1. K4PtP2S8 (P-1): evGW0@PBEsol computed band gap 4.00 eV